Simulation summary

## Cu (space group Fm-3m), Cr migration by the vacancy mechanism, path: the lowest for long-range travel, on Cu's site, paired with a vacancy of Cu
RPBE results
remark: a rival form or path lies close; the same calculation in PBEsol missed its lab check
lowest principal value of the elastic dipole difference, saddle point minus orientation-averaged ground state (positive = expansive): -0.9 eV
ΔP2 (ΔP1 ≤ ΔP2 ≤ ΔP3), principal values of the saddle-point elastic dipole minus the orientation-averaged ground-state dipole, positive = expansive: 0.0 eV
maximum eigenvalue of the elastic dipole difference P_saddle − ⟨Pgs⟩, with ⟨ ⟩ the average over orientations (positive = expansive): 5.2 eV

## fcc Ni, vacancy-assisted diffusion of substitutional aluminum on nickel sites, path: the lowest for long-range travel
RPBE results
remark: a rival form or path lies close; this method missed its lab check
lowest principal value of the elastic dipole difference, saddle point minus orientation-averaged ground state (positive = expansive): -1.0 eV
ΔP2 (ΔP1 ≤ ΔP2 ≤ ΔP3), principal values of the saddle-point elastic dipole minus the orientation-averaged ground-state dipole, positive = expansive: -0.1 eV
maximum eigenvalue of the elastic dipole difference P_saddle − ⟨Pgs⟩, with ⟨ ⟩ the average over orientations (positive = expansive): 7.4 eV

## α-Al2O3, vacancy-assisted diffusion of substitutional silicon on aluminum sites, path: the lowest for long-range travel within one plane, charge -2
HSE06 results
remark: not checked against measurements
lowest principal value of the elastic dipole difference, saddle point minus orientation-averaged ground state (positive = expansive): -2.0 eV
ΔP2 (ΔP1 ≤ ΔP2 ≤ ΔP3), principal values of the saddle-point elastic dipole minus the orientation-averaged ground-state dipole, positive = expansive: 10.1 eV
maximum eigenvalue of the elastic dipole difference P_saddle − ⟨Pgs⟩, with ⟨ ⟩ the average over orientations (positive = expansive): 13.5 eV

## 4H-SiC, arsenic interstitial migration, path: the lowest for long-range travel within one plane, charge +3
r²SCAN results
remark: not checked against measurements
lowest principal value of the elastic dipole difference, saddle point minus orientation-averaged ground state (positive = expansive): -21.9 eV
ΔP2 (ΔP1 ≤ ΔP2 ≤ ΔP3), principal values of the saddle-point elastic dipole minus the orientation-averaged ground-state dipole, positive = expansive: -15.9 eV
maximum eigenvalue of the elastic dipole difference P_saddle − ⟨Pgs⟩, with ⟨ ⟩ the average over orientations (positive = expansive): -6.8 eV

## monoclinic ZrO2, beryllium interstitial migration, path: the lowest for long-range travel along one line, charge +2
PBEsol results
remark: not checked against measurements
lowest principal value of the elastic dipole difference, saddle point minus orientation-averaged ground state (positive = expansive): -4.7 eV
ΔP2 (ΔP1 ≤ ΔP2 ≤ ΔP3), principal values of the saddle-point elastic dipole minus the orientation-averaged ground-state dipole, positive = expansive: 3.1 eV
maximum eigenvalue of the elastic dipole difference P_saddle − ⟨Pgs⟩, with ⟨ ⟩ the average over orientations (positive = expansive): 9.0 eV

## diamond cubic Si (space group Fd-3m), Co migration by the interstitial mechanism, path: the lowest for long-range travel, charge 0
HSE06 results
remark: a rival form or path lies close; the same calculation in r2SCAN missed its lab check
lowest principal value of the elastic dipole difference, saddle point minus orientation-averaged ground state (positive = expansive): 1.4 eV
ΔP2 (ΔP1 ≤ ΔP2 ≤ ΔP3), principal values of the saddle-point elastic dipole minus the orientation-averaged ground-state dipole, positive = expansive: 2.3 eV
maximum eigenvalue of the elastic dipole difference P_saddle − ⟨Pgs⟩, with ⟨ ⟩ the average over orientations (positive = expansive): 3.9 eV

## ordered Hf0.5Zr0.5O2 (space group Pc), zinc interstitial migration, an ordered alloy, path: the lowest for long-range travel along one line, charge +2
HSE06 results
remark: a rival form or path lies close; not checked against measurements
lowest principal value of the elastic dipole difference, saddle point minus orientation-averaged ground state (positive = expansive): -9.3 eV
ΔP2 (ΔP1 ≤ ΔP2 ≤ ΔP3), principal values of the saddle-point elastic dipole minus the orientation-averaged ground-state dipole, positive = expansive: 1.9 eV
maximum eigenvalue of the elastic dipole difference P_saddle − ⟨Pgs⟩, with ⟨ ⟩ the average over orientations (positive = expansive): 8.7 eV

## beta-Ga2O3 (space group C2/m), aluminum interstitial migration, path: the lowest for long-range travel along one line, charge +3
r²SCAN results
remark: a rival form or path lies close; not checked against measurements
lowest principal value of the elastic dipole difference, saddle point minus orientation-averaged ground state (positive = expansive): -9.7 eV
ΔP2 (ΔP1 ≤ ΔP2 ≤ ΔP3), principal values of the saddle-point elastic dipole minus the orientation-averaged ground-state dipole, positive = expansive: 4.1 eV
maximum eigenvalue of the elastic dipole difference P_saddle − ⟨Pgs⟩, with ⟨ ⟩ the average over orientations (positive = expansive): 6.1 eV

## bixbyite In2O3 (space group Ia-3), potassium interstitial migration, path: the lowest for long-range travel, charge +1
PBEsol results
remark: a rival form or path lies close; not checked against measurements
lowest principal value of the elastic dipole difference, saddle point minus orientation-averaged ground state (positive = expansive): -1.6 eV
ΔP2 (ΔP1 ≤ ΔP2 ≤ ΔP3), principal values of the saddle-point elastic dipole minus the orientation-averaged ground-state dipole, positive = expansive: 5.1 eV
maximum eigenvalue of the elastic dipole difference P_saddle − ⟨Pgs⟩, with ⟨ ⟩ the average over orientations (positive = expansive): 5.5 eV

## HfO2 (space group Pca21), Br migration by the interstitial mechanism, path: the lowest for long-range travel along one line, charge +1
HSE06 results
remark: a rival form or path lies close; not checked against measurements
lowest principal value of the elastic dipole difference, saddle point minus orientation-averaged ground state (positive = expansive): -14.0 eV
ΔP2 (ΔP1 ≤ ΔP2 ≤ ΔP3), principal values of the saddle-point elastic dipole minus the orientation-averaged ground-state dipole, positive = expansive: -5.5 eV
maximum eigenvalue of the elastic dipole difference P_saddle − ⟨Pgs⟩, with ⟨ ⟩ the average over orientations (positive = expansive): 12.2 eV

## alpha-quartz SiO2 (space group P3221), F migration by the interstitial mechanism, path: the lowest for long-range travel along one line, charge -1
r²SCAN results
remark: a rival form or path lies close; not checked against measurements
lowest principal value of the elastic dipole difference, saddle point minus orientation-averaged ground state (positive = expansive): -6.5 eV
ΔP2 (ΔP1 ≤ ΔP2 ≤ ΔP3), principal values of the saddle-point elastic dipole minus the orientation-averaged ground-state dipole, positive = expansive: -1.6 eV
maximum eigenvalue of the elastic dipole difference P_saddle − ⟨Pgs⟩, with ⟨ ⟩ the average over orientations (positive = expansive): 5.0 eV

## HfSiO4 (space group I41/amd), Sn migration by the interstitial mechanism, path: the lowest for long-range travel along one line, charge +4
r²SCAN results
remark: a rival form or path lies close; not checked against measurements
lowest principal value of the elastic dipole difference, saddle point minus orientation-averaged ground state (positive = expansive): -11.9 eV
ΔP2 (ΔP1 ≤ ΔP2 ≤ ΔP3), principal values of the saddle-point elastic dipole minus the orientation-averaged ground-state dipole, positive = expansive: -1.0 eV
maximum eigenvalue of the elastic dipole difference P_saddle − ⟨Pgs⟩, with ⟨ ⟩ the average over orientations (positive = expansive): 12.3 eV

## rhombohedral LaAlO3 (space group R-3c), hydrogen interstitial migration, path: the lowest for long-range travel within one plane, charge -1
r²SCAN results
remark: rough, as the host's stress is far from linear; a rival form or path lies close; not checked against measurements
lowest principal value of the elastic dipole difference, saddle point minus orientation-averaged ground state (positive = expansive): -3.8 eV
ΔP2 (ΔP1 ≤ ΔP2 ≤ ΔP3), principal values of the saddle-point elastic dipole minus the orientation-averaged ground-state dipole, positive = expansive: 4.6 eV
maximum eigenvalue of the elastic dipole difference P_saddle − ⟨Pgs⟩, with ⟨ ⟩ the average over orientations (positive = expansive): 21.4 eV

## wurtzite AlN (space group P63mc), Pd migration by the interstitial mechanism, path: the lowest for long-range travel within one plane, charge 0
r²SCAN results
remark: not checked against measurements
lowest principal value of the elastic dipole difference, saddle point minus orientation-averaged ground state (positive = expansive): 0.6 eV
ΔP2 (ΔP1 ≤ ΔP2 ≤ ΔP3), principal values of the saddle-point elastic dipole minus the orientation-averaged ground-state dipole, positive = expansive: 3.2 eV
maximum eigenvalue of the elastic dipole difference P_saddle − ⟨Pgs⟩, with ⟨ ⟩ the average over orientations (positive = expansive): 8.2 eV

## face-centered cubic Rh, rhodium vacancy hopping, path: a nearest-neighbour hop
PBEsol results
remark: this method missed its lab check
lowest principal value of the elastic dipole difference, saddle point minus orientation-averaged ground state (positive = expansive): -0.4 eV
ΔP2 (ΔP1 ≤ ΔP2 ≤ ΔP3), principal values of the saddle-point elastic dipole minus the orientation-averaged ground-state dipole, positive = expansive: 2.0 eV
maximum eigenvalue of the elastic dipole difference P_saddle − ⟨Pgs⟩, with ⟨ ⟩ the average over orientations (positive = expansive): 14.1 eV

## Mo (space group Im-3m), helium interstitial migration, path: the lowest for long-range travel
PBEsol results
remark: this method missed its lab check
lowest principal value of the elastic dipole difference, saddle point minus orientation-averaged ground state (positive = expansive): -1.1 eV
ΔP2 (ΔP1 ≤ ΔP2 ≤ ΔP3), principal values of the saddle-point elastic dipole minus the orientation-averaged ground-state dipole, positive = expansive: 0.9 eV
maximum eigenvalue of the elastic dipole difference P_saddle − ⟨Pgs⟩, with ⟨ ⟩ the average over orientations (positive = expansive): 1.4 eV